[PBEsol] Si substituting for Co at the asymmetric 61.9° grain boundary (1 -5 5)/(-7 -1 1) (Σ17) in fluorite CoSi2, most favorable arrangement found at an antisite density of 3.96 nm⁻² (remark: not checked against measurements): segregation energy from a substitutional site in bulk CoSi2 (negative if bound) (mean per antisite atom) = -0.53 eV